First-principles data

MoH2Cp2 adsorbed on Si-terminated tetragonal MoSi2(112) precovered with 3.0 (Cp) per nm², 1.65 nm² cell
functional: RPBE//rev-vdW-DF2
remark: the same calculation in rev-vdW-DF2 missed its lab check on clean surfaces; the search may have missed a lower arrangement of the layer
binding energy to the surface (negative if bound): 1.31 eV

RuCp2 adsorbed on bare Ru(0001), coverage 0.99 per nm², intact
functional: RPA@PBEsol//r²SCAN+rVV10
remark: not checked against measurements; partly dissociated, with a bond stretched by over 18%
ΔE_ads (negative means binding): -2.21 eV